Q: What does rev-vdW-DF2 give for the reaction Ta(N(CH3)2)3(NH)* → Ta(N(CH3)2)3N* + H* on N-terminated ε-TaN(10-11) (remark: this method missed its lab check)?
A: The transition-state energy relative to the adsorbed reactant is 1.25 eV.

Q: What does r²SCAN give for an O atom (bonded to 1 Ga and 3 Zn; 3.64 Å from the defect) at an O vacancy holding two H (charge +2; as one H on metal and a hydroxyl; the missing O was bonded to 1 Ga and 2 Zn; nearest metals Ga at 2.1 Å, Zn at 2.2 Å, Zn at 2.5 Å, Zn at 3.3 Å and Ga at 3.9 Å) in amorphous InGaZnO$_4$ with a low mass density of 5.53 g cm⁻³ (remark: not checked against measurements; a learned potential made the glass; without the cell's charged background, about 0.2 eV higher per unit of positive charge; with the core hole its sign may differ)?
A: The O 1s XPS binding energy shift (initial-state approximation) referenced to the mean of all O sites in the defect-free film is 0.49 eV and the initial-state O 1s core-level binding energy shift relative to the same atom in the defect-free structure is -0.01 eV.

Task: estimate the ωB97M(2)//PBE0-D3(BJ) result for the gas-phase reaction La(NEtMe)3 + NH3 → La(NH2)(NEtMe)2 + HNEtMe (remark: not checked against measurements; the saddle lies below the separated products; the reactants first form a complex; the barrier from the reactants' complex may be much higher).
Answer: one-step barrier height in enthalpy at 298 K with respect to the free reactants -37.8 kJ mol⁻¹

Task: estimate the harmonic transition-state theory on RPBE//rev-vdW-DF2 result for the reaction CH$_3$C(O)CHCHCHCH* + O* → CH$_3$C(O)CHCCHCH* + OH* on the Ir(111) surface.
Answer: log10 of the forward rate constant in s⁻¹ at 200 °C, per site at unit coverages -1.4, log10 of the forward rate constant in s⁻¹ at 300 °C, per site at unit coverages 1.2, log10 of the forward rate constant in s⁻¹ at 400 °C, per site at unit coverages 3.0 and lg(k$_{rev}$/s⁻¹) at 300 °C, site-normalised, unit coverages 0.0

Q: What does HSE06-D3(BJ)//r2SCAN+rVV10 give for the reaction Al* + CF3COOH(g) → Al(CF3COO)* + H* (on O) at a top Al atom (originally bonded to 3 O) on bare amorphous Al2O3 (1.11 nm² cell) (remark: not checked against measurements; one patch of a glass that a learned potential made)?
A: The ΔE$_{uptake}$ of the ligand is -2.80 eV.

Q: What does r²SCAN give for interstitial H in a non-crystalline In-Ga-Zn mixed oxide (In:Ga:Zn = 2:1:3 by moles of metal) (q = -1, O–H group with O–Zn = 2.07 Å, O–In = 2.18, 2.38 Å, H···O = 2.18 Å to the next O) (remark: a learned potential made the glass; this method's wavenumbers just missed their lab check)?
A: The calculated harmonic O-H stretch frequency is 3604 cm^-1, the length of the O–H bond is 0.972 angstrom and the net charge on H by Bader partitioning is 0.56 e.

Task: estimate the ωB97X-D3(BJ) result for an intermediate of the gas-phase oxidative addition Ru(CH2CHCHCH2)(CO)2 + SiH2Cl2 → RuH(CH2CHCHCH2)(SiHCl2)(CO)2 (singlet, with both the old and the new bonds).
Answer: entropy difference ΔS vs. free reactants (298 K, 1 bar) -187.1 J/(mol K) and Hirshfeld partial charge summed over the first reactant's atoms 0.23 e

Task: estimate the r2SCAN with HSE06 band edges result for P on Si's site in beta-Si3N4 (space group P63/m) (in the growth that favours it most, with chemical potentials relative to the elements of 0 eV for P and -1.6 eV for Si) (remark: not checked against measurements).
Answer: formation energy in the +1 charge state with the Fermi level at the valence band maximum -1.47 eV, formation energy in the 0 charge state with the Fermi level at the valence band maximum 3.27 eV, formation energy in the -1 charge state with the Fermi level at the valence band maximum 6.63 eV, formation energy in the -2 charge state with the Fermi level at the valence band maximum 11.88 eV and ΔH$_f$ (E$_F$ = E$_{VBM}$ + E$_g$/2) 1.41 eV

Task: estimate the r²SCAN result for an isolated 1.24 nm thick (110) slab of CoSi (space group #198) (24 layers of atoms, both sides ending in Si and cut 0.58 Å out from the next Co/Si plane, temperature 300 K, conduction along [001], states projected on spheres around the atoms) (remark: magnetic here, unlike the bulk, perhaps spuriously; functionals differ widely on its moments).
Answer: fraction of the ballistic conductance carried by layer 13 from the top (Si) 0.3 %, relative contribution of atomic layer 14 from the top (cobalt and silicon) to the ballistic conductance 6.9 %, fraction of the ballistic conductance carried by layer 15 from the top (Co) 5.5 %, fraction of the ballistic conductance carried by layer 16 from the top (Co) 5.6 %, relative contribution of atomic layer 17 from the top (cobalt and silicon) to the ballistic conductance 5.1 % and fraction of the ballistic conductance carried by layer 18 from the top (Si) 0.3 %

Task: estimate the transition-state theory on HSE06-D3(BJ)//r2SCAN+rVV10 result for the reaction O-H* + Ru(EtCp)2 → O-Ru(EtCp)* + EtCpH (Ru(EtCp)2 = bis(ethylcyclopentadienyl)ruthenium) at a full inhibitor layer of acetic acid (bound by AcOH + OH* → C2H3O2* + H2O; 3.4 per nm²), less one molecule per cell, on W native oxide, modeled as a-WO$_3$ with 4.1 OH/nm² (cell footprint 1.46 nm², gas pressure set to 10 Pa) (remark: not checked against measurements; one patch of a glass that a learned potential made; the separated products may be too high; with estimated vibrations).
Answer: −k$_B$ d ln k$_{des}$/d(1/T) of the gaseous product at 250 °C 0.83 eV and log10(k$_{des}$/s⁻¹) of the gaseous product at 250 °C 11.6

Task: estimate the r2SCAN+rVV10 result for the (110) surface of tetragonal (P42/nmc) HfO2 (indexed on the primitive cell, with water at a chemical potential of -1.0 eV from a free molecule's energy at 0 K, lowest termination found) (remark: not checked against measurements).
Answer: water coverage 7.7 H2O per nm²

Q: What does r²SCAN give for monoclinic (P21/c) ZrO2 with Cd on 6.25% of the cation sites and compensating vacancies on 3.12% of the O sites (stress-free, one quasi-random Zr30Cd2O62 cell)?
A: The ⟨ε^S⟩, static relative permittivity is 19.8, the ε$_{min}$^S (static, smallest principal value) is 16.9, the intermediate principal low-frequency dielectric constant at constant strain, ionic plus electronic is 20.7 and the highest principal component of the static clamped-strain permittivity is 21.6.

Q: What does r2SCAN+rVV10 give for (0001)-oriented wurtzite-type AlN between Ru(0001) electrodes at zero bias (8 cation planes thick, hcp Ru strained to fit the film, abrupt single-domain model) (remark: not checked against measurements; sensitive to the k-mesh)?
A: The out-of-plane electric field in the film (negative when opposite to the polarization) is 0.9 MV/cm.

Q: What does transition-state theory on rev-vdW-DF2//r2SCAN+rVV10 give for the reaction O-H* + Ru(EtCp)(dmpd) → O-Ru(EtCp)* + Hdmpd (Ru(EtCp)(dmpd) = (2,4-dimethylpentadienyl)(ethylcyclopentadienyl)ruthenium) at a full inhibitor layer of bis(dimethylamino)dimethylsilane (bound by SiMe2(NMe2)2 + H* → SiC4H12N* + C2H7N; 0.7 per nm²) on model SiOCH: methylated a-SiO$_2$, 2.8 Si-CH$_3$ nm⁻², 1.4 OH nm⁻² (cell footprint 1.45 nm², gas pressure set to 10 Pa) (remark: not checked against measurements; from a constrained structure, not a true saddle; one patch of a glass that a learned potential made; the slab may have a lower form; the top may be a constrained point on the way into the layer; with estimated vibrations)?
A: The Arrhenius activation energy of the surface reaction starting from the adsorbed state at 250 °C is 1.85 eV, the log10 of the rate constant from the adsorbed state in s⁻¹ at 250 °C is -4.1, the log10 of the backward rate constant (s⁻¹) at 250 °C is 5.2 and the lg of the reactive collision probability at the surface at 250 °C is -18.2.

Q: What does PBE0-D3(BJ)//ωB97X-D3(BJ) give for dissociative ionization of gaseous Ti(NH$_2$)$_3$ by electron impact to give Ti(NH$_2$)$_2$ + NH$_2$⁺ + 2 e⁻ (remark: not checked against measurements)?
A: The thermochemical reaction threshold ΔE(0 K) is 15.08 eV.

Task: estimate the r2SCAN+rVV10 result for wurtzite AlN with In on 33.3% of the cation sites ((0001) film at 0% biaxial strain, one quasi-random Al32In16N48 cell, lowest unconstrained path found for polarization reversal in 48 formula units).
Answer: cell volume per cation at the saddle point 24.35 Å3, c/a (TS) 1.651 and computed band gap (at the transition state) 2.02 eV

Task: estimate the r²SCAN result for Ag diffusion by exchange with a vacancy in AlRu (space group #221) (substitutional on the Ru site, paired with V_Ru) (remark: not checked against measurements).
Answer: solute–vacancy binding enthalpy at 0 K (positive when the pair is bound) 0.22 eV

Task: estimate the r2SCAN-D4//ωB97X-D3(BJ) result for gaseous Al(OMe)2 (name: dimethoxoaluminium) (remark: not checked against measurements).
Answer: vertical IP 8.15 eV, adiabatic ionisation potential (AIP) 6.98 eV, vertical electron affinity 0.93 eV, adiabatic electron affinity 1.33 eV and vertical detachment energy of the anion 1.68 eV

Q: What does ωB97X-D3(BJ) give for gaseous GeMeCl2 (name: dichloro(methyl)germanium)?
A: The Ge Hirshfeld charge is 0.35 e, the q$_{Hirshfeld}$(CH₃) is -0.02 e, the q$_{Hirshfeld}$ per Cl atom is -0.17 e, the Hirshfeld ρ$_s$(Ge) is 0.64, the Hirshfeld spin population of the methyl group is 0.15 and the Hirshfeld spin population ρ$_{spin}$ of each Cl is 0.11.

Task: estimate the r2SCAN (VASP) result for Si_Ga at the (111) intrinsic stacking fault in GaP (space group #216) (in the q = +1 charge state).
Answer: Q$_{Bader}$(Si), site nearest the fault plane 1.9 e, minimum Si–P separation for the site nearest the fault plane 2.284 angstrom, off-center displacement of Si at the site closest to the fault plane 0.01 angstrom, Bader charge on Si in the bulk-like region far from the fault 1.9 e, distance from Si to its nearest P neighbor in the bulk-like region far from the fault 2.284 angstrom and Si off-site displacement (far from the fault plane) 0.00 angstrom

Q: What does HSE06-D3(BJ)//r2SCAN+rVV10 give for the etch step (*Si)SiH(OH)2 + HF(g) + H2O(g) → *SiH + H2O(g) + SiHF(OH)2(g) (HF breaking the last Si-Si back bond, with H2O as the proton's relay) on Si(111), with one H on each top Si atom (1.15 nm² cell) (remark: r2SCAN+rVV10 missed its lab check on barriers; a lower path may exist)?
A: The reaction barrier with respect to the adsorbed reactant is 1.88 eV, the E$_{TS}$ relative to the separated reactants is 0.85 eV and the transition-state energy relative to the adsorbed products is 2.53 eV.

Task: estimate the LAK on r2SCAN geometries result for a Zn atom (bonded to 3 O; to 4 O without the defect; 2.33 Å from the defect) at an O vacancy holding one H (charge +1; as H on metal; the missing O was bonded to 1 Ga and 3 Zn; nearest metals Zn at 1.8 Å, Zn at 1.9 Å, Zn at 2.3 Å, Ga at 2.8 Å and Zn at 3.3 Å) in amorphous In-Ga-Zn oxide (In:Ga:Zn = 1:3:6) (remark: such values missed their lab check; a learned potential made the glass).
Answer: ⁶⁷Zn quadrupolar coupling constant C_Q 48.0 MHz

Q: What does RPBE//r2SCAN+rVV10 give for the reaction 1/2 F2(g) → F(surface) on clean GaN(10$\bar{1}$0) surface after uptake of 12.2 F atoms/nm² (0.99 nm² surface cell) (remark: not checked against measurements; a rebuilt layer, which a real surface needn't reach)?
A: The mean ΔE$_{rxn}$ from zero up to this coverage is -2.97 eV and the mean reaction energy between 6.1 nm⁻² and this coverage is -3.02 eV.

Q: What does r2SCAN ΔSCF on r2SCAN+rVV10 geometries give for a surface Ru atom (bonded to H and 9 Ru; level with the adsorbate-free surface's top heavy atom; one of 2 alike) beside intact adsorbed Mo(NMe2)4 on clean Ru(0001) surface (0.99 nm⁻² coverage) (remark: its lab check passed, but had no case like this)?
A: The Ru 3d5/2 binding energy (referenced to the Fermi level, calibrated to one measured line) is 279.66 eV, the E$_B$(Ru 3d5/2) − E$_B$(substrate Ru 3d5/2) is -0.34 eV, the Ru 3d5/2 core-level shift excluding final-state screening, relative to the same line of the substrate is -0.31 eV and the Ru 3d5/2 final-state shift vs. the substrate line is -0.03 eV.

Q: What does GGA-PBEsol give for NiAs-type BiNi (remark: not checked against measurements)?
A: The ρ₀λ product along a (constant mean free path approximation) is 7.96 ×10⁻¹⁶ Ω m², the (ρ₀λ)_c, constant mean free path is 10.9 ×10⁻¹⁶ Ω m² and the orientation-averaged ρ₀λ figure of merit in the constant-mean-free-path approximation is 8.74 ×10⁻¹⁶ Ω m².

Task: estimate the r2SCAN+rVV10//rev-vdW-DF2 result for the elementary step Ni(CH$_3$NC(CH$_3$)NCH$_2$)(ads) → Ni(ads) + CH$_3$NC(CH$_3$)NCH$_2$(ads) on the mixed Ni/Si-terminated NiSi(111) surface (remark: the same calculation in rev-vdW-DF2 missed its lab check; the saddle has no imaginary mode on a rigid slab).
Answer: transition-state energy relative to the adsorbed reactant 0.83 eV

Q: What does r2SCAN+rVV10 give for α-PbO$_2$-structured TiO$_2$ with 2 Si replacing Ti for every 8 formula units (single quasi-random supercell, zero stress) (remark: this method missed its lab check; these methods wrongly put other TiO2 phases below rutile; the α-PbO2-type cell's phonons weren't tested)?
A: The energy difference ΔE relative to the rutile structure is -25.6 meV per formula unit.

Q: What does RPBE + transition-state theory with r2SCAN vibrations give for the Si adatom on the Pd-terminated (10$\bar{1}$1) surface of Fe$_2$P-type Pd$_2$Si (bulk-truncated surface, most stable termination) (remark: the same calculation in r2SCAN missed its lab check on pure metals' adatoms; the vibrations may not be converged with the k-points; the crystal distorts easily, so it may depend on the cell; may be far off, as the crystal is nearly unstable; the path runs obliquely to this direction)?
A: The log10[D$_d$ (cm²/s)] across [010] at T = 300 °C is -7.1, the common logarithm of the surface mass-transport product δD (cm³/s) across [010] in stoichiometric material at 100 °C is -29.4, the common logarithm of the surface mass-transport product δD (cm³/s) across [010] in stoichiometric material at 300 °C is -22.6 and the common logarithm of the surface mass-transport product δD (cm³/s) across [010] in stoichiometric material at 400 °C is -20.7.

Q: What does HSE06 + Boltzmann transport with a constant mean free path give for Be$_5$Zr (space group #191) (r²SCAN geometry) (remark: the same calculation in r2SCAN missed its lab check)?
A: The low-field Hall coefficient R$_0$ for H ∥ a at T = 295 K is 6.07 ×10⁻¹⁰ m³/C, the ordinary Hall coefficient R$_0$ in the low-field limit (T = 295 K, H ∥ c, negative for electrons) is 8.40 ×10⁻¹⁰ m³/C and the 295 K ordinary Hall coeff. (low field, avg. over directions, − for electrons, + for holes) is 6.85 ×10⁻¹⁰ m³/C.

Task: estimate the PBE0-D3(BJ)/SMD//B3LYP-D4 with no outer waters and a literature proton hydration energy result for the aqueous half-reaction [Fe(C2H7O7P2)(OH)(H2O)4]⁺ + e⁻ ⇌ [Fe(C2H6O7P2)(H2O)4] + H2O (ligand, in any protonation state: 1-hydroxyethane-1,1-diphosphonate) (remark: the same calculation in ωB97M-V/SMD missed its lab check; the method's mean absolute error on like measurements is 0.38 V).
Answer: E⁰ vs. standard hydrogen electrode 1.04 V

Q: What does RPBE give for Li on a lattice site in Ni (remark: this method missed its lab check)?
A: The defect relaxation volume is 0.1 Å3, the slope of the defect formation energy versus biaxial strain in the (111) plane (tensile positive) is -2 meV/% and the dE_f/dε (uniaxial stress ∥ [100], tensile ε > 0) is 0 meV/%.

Task: estimate the r2SCAN-D4//ωB97X-D3(BJ) result for the gas-phase electron-impact dissociative ionization e + Rh(CO)$_3$ → Rh(CO)$_2$⁺ + CO + 2e (remark: not checked against measurements; a ground state's spin is unsure).
Answer: thermochemical reaction threshold ΔE(0 K) 9.60 eV